CaMoO3 [Cmcm], -3% biaxial strain in the (001) plane | PBEsol | N(E) within ~0.2 eV of EF 0.409 states/eV per atom | ⟨σ∥⟩ (tension positive) -12.07 GPa